[r²SCAN] rhombohedral Sr₄MgGa₂ in R3̄m: CIELAB lightness L* = 77, CIE a* = -2, b* value = -5, colour coordinate C* (CIELAB) = 6